1. cleavage of the Si–Si bond in the Si cluster model SiHF$_{2}$-SiH$_{3}$ by aqueous OH⁻, 3 further explicit waters, etchant at 1 mol/L, associative path: r2SCAN-D4/SMD//B3LYP-D4 (remark: this method missed its lab check; no saddle was found, so a constrained structure stands in for it) Gibbs free energy of the first transition state (Si-O bond formation and H transfer) relative to the separated reactants at 25 °C 32.3 kJ mol⁻¹
2. cleavage of the Si–Si bond in the Si cluster model Si(OH)$_{3}$-SiH$_{3}$ by H$_{3}$PO$_{4}$ in water, 3 further explicit waters, etchant at 1 mol/L, associative path: PBE0-D3(BJ)/SMD//B3LYP-D4 (remark: this method missed its lab check; in ωB97M-V/SMD it lies below a neighboring minimum, so is no barrier from that side; the vibrations don't confirm a saddle) free energy of the Si–O bond-forming transition state TS1 relative to the isolated reactants at 25 °C 51.1 kJ mol⁻¹
3. Si-H scission by OH⁻ (aq., SiH(GeH$_{3}$)F-H cluster for SiGe), 3 further explicit waters, etchant at 1 mol/L, associative path: ωB97M-V/C-PCM//B3LYP-D4 (remark: this method missed its lab check; no saddle was found, so a constrained structure stands in for it; in ωB97M-V/SMD it lies below a neighboring minimum, so is no barrier from that side) Gibbs free energy of the first transition state (Si-O bond formation and H transfer) relative to the separated reactants at 25 °C 38.5 kJ mol⁻¹
4. Si-H bond cleavage in Si(OSiH$_{3}$)(SiH$_{3}$)$_{2}$-H (cluster model of Si native oxide) by aqueous HF$_{2}$⁻, 3 further explicit waters, etchant at 1 mol/L, associative path: r2SCAN-D4/SMD//B3LYP-D4 (remark: this method missed its lab check; no saddle was found, so a constrained structure stands in for it) free energy of the Si–F bond-forming transition state TS1 relative to the isolated reactants at 25 °C 86.7 kJ mol⁻¹
5. the aqueous cleavage of the Si-Si bond of SiH3-SiH3 (a cluster model of silicon) by water (helped by F⁻), 3 further explicit waters, etchant at 1 mol/L, direct path with no adduct: LC-ωPBE-D3(BJ)/SMD//B3LYP-D4 (remark: this method missed its lab check; no saddle was found, so a constrained structure stands in for it) Gibbs energy of activation Δ‡G at 25 °C for step 1 (silicon–oxygen bond formation, silicon–silicon bond cleavage and hydrogen transfer) referenced to the separated reactants 122.8 kJ mol⁻¹
6. the aqueous cleavage of the Ge-H bond of GeF3-H by HF, 3 further explicit waters, etchant at 1 mol/L, associative path: PBE0-D3(BJ)/SMD//B3LYP-D4 (remark: this method missed its lab check; no saddle was found, so a constrained structure stands in for it) free energy of the Ge–O bond-forming transition state TS1 relative to the isolated reactants at 25 °C 33.6 kJ mol⁻¹
7. aqueous oxidation of the Si-Si bond of SiH-Si under the dimer of a nine-atom cage cut from Si(100) and capped with H (a cluster model of silicon) by H2O2, 3 further explicit waters, etchant at 1 mol/L, multistep oxidation: r2SCAN-D4/SMD//B3LYP-D4 (remark: this method missed its lab check; in ωB97M-V/SMD it lies below a neighboring minimum, so is no barrier from that side) first transition-state Gibbs energy referenced to infinitely separated reactants (silicon–oxygen bond formation and 2 hydrogen transfers, 25 °C) 75.6 kJ mol⁻¹
8. aqueous cleavage of the Si-O bond of C8H24O4Si4 (SMILES C[Si]1(C)O[Si](C)(C)O[Si:1](C)(C)[O:2][Si](C)(C)O1, between its mapped atoms) by acid hydrolysis with H3O⁺, 3 further explicit waters, etchant at 1 mol/L, associative path: LC-ωPBE-D3(BJ)/SMD//B3LYP-D4 (remark: this method missed its lab check; a structure keeps a stray imaginary mode; probably too high, as the hydronium must stay beside the bond) Gibbs free energy of the first transition state (Si-O bond formation and H transfer) relative to the separated reactants at 25 °C 93.2 kJ mol⁻¹
9. aqueous cleavage of the Ge-O bond of GeH2(GeH3)-OH (a cluster model of germanium) by H2O2 (keeping its O-O bond), 3 further explicit waters, etchant at 1 mol/L, associative path: ωB97M-V/C-PCM//B3LYP-D4 (remark: this method missed its lab check; in ωB97M-V/SMD it lies below a neighboring minimum, so is no barrier from that side) first transition-state Gibbs energy referenced to infinitely separated reactants (germanium–oxygen bond formation and 2 hydrogen transfers, 25 °C) 99.9 kJ mol⁻¹, Gibbs free energy of TS2 (Ge–O bond cleavage with 2 H transfers) relative to the separated reactants at 25 °C 103.2 kJ mol⁻¹
10. Ge–H oxidation reaction of Ge(GeH$_{3}$)$_{2}$F-H (a model cluster for germanium) with the HO$_{2}$⁻ ion in aqueous solution, 3 further explicit waters, etchant at 1 mol/L, multistep oxidation: LC-ωPBE-D3(BJ)/SMD//B3LYP-D4 (remark: this method missed its lab check; no saddle was found, so a constrained structure stands in for it) free energy of the Ge–O bond-forming transition state TS1 relative to the isolated reactants at 25 °C 16.3 kJ mol⁻¹
11. solution-phase oxidation by HO$_{2}$⁻ of the Ge–Si linkage in Ge(SiH$_{3}$)$_{3}$–SiH$_{3}$ (a cluster mimicking SiGe, with water as solvent), 3 further explicit waters, etchant at 1 mol/L, multistep oxidation: PBE0-D3(BJ)/SMD//B3LYP-D4 (remark: this method missed its lab check; the vibrations don't confirm a saddle) free energy of the Si–O bond-forming transition state TS1 relative to the isolated reactants at 25 °C 37.6 kJ mol⁻¹
12. aqueous oxidation of the Si-Si bond of SiH-Si across the dimer of a nine-atom cage cut from Si(100) and capped with H (a cluster model of silicon) by H2O2, 3 further explicit waters, etchant at 1 mol/L, multistep oxidation: LC-ωPBE-D3(BJ)/SMD//B3LYP-D4 (remark: this method missed its lab check; in ωB97M-V/SMD it lies below a neighboring minimum, so is no barrier from that side) first transition-state Gibbs energy referenced to infinitely separated reactants (silicon–oxygen bond formation and 2 hydrogen transfers, 25 °C) 112.5 kJ mol⁻¹
13. Al–O bond-breaking reaction of the Al$_{2}$O$_{3}$ model cluster Al(OH)$_{2}$(H$_{2}$O)-OAl(OH)$_{2}$(H$_{2}$O) with HO$_{2}$⁻ (O–O bond retained) in water, 3 further explicit waters, etchant at 1 mol/L, a path on which the metal first binds the new group: ωB97M-V/SMD//B3LYP-D4 (remark: this method missed its lab check; in ωB97M-V/SMD it lies below a neighboring minimum, so is no barrier from that side; includes the metal's uptake of water; the metal may hold too few waters; forms with a further bridge, which can be much lower, were left out) free energy of the Al–O bond-forming transition state TS1 relative to the isolated reactants at 25 °C -23.1 kJ mol⁻¹, free energy at 25 °C of the second activated complex (2 hydrogen transfers) relative to the sum of the individual reactant free energies -24.7 kJ mol⁻¹
14. Ge-Sn bond-breaking step in wet etching of GeSn (modeled by the GeH$_{3}$-SnH$_{3}$ cluster) by liquid water, 3 further explicit waters, in pure water, direct path with no adduct: ωB97M-V/C-PCM//B3LYP-D4 (remark: this method missed its lab check; no saddle was found, so a constrained structure stands in for it; a structure keeps a stray imaginary mode) ΔG(TS1) vs. separated reactants (Ge-O forms, Ge-Sn breaks, 25 °C) 148.6 kJ mol⁻¹
15. cleavage of the Ge–Ge bond in Ge(OH)$_{3}$-GeH$_{3}$ (Ge cluster model) by F⁻ in aqueous solution, 3 further explicit waters, etchant at 1 mol/L, associative path: ωB97M-V/SMD//B3LYP-D4 (remark: this method missed its lab check; in ωB97M-V/SMD it lies below a neighboring minimum, so is no barrier from that side) free energy of the Ge–F bond-forming transition state TS1 relative to the isolated reactants at 25 °C 32.7 kJ mol⁻¹
16. HF$_{2}$⁻-mediated cleavage of the Ge-O bond of GeH$_{3}$-OH in water, 3 further explicit waters, etchant at 1 mol/L, associative path: LC-ωPBE-D3(BJ)/SMD//B3LYP-D4 (remark: this method missed its lab check; no saddle was found, so a constrained structure stands in for it) Gibbs free energy of the first transition state (Ge-F bond formation and H transfer) relative to the separated reactants at 25 °C 56.3 kJ mol⁻¹, ΔG(isolated reactants → transition state 2) for cleavage of the Ge–O bond at 25 °C 31.4 kJ mol⁻¹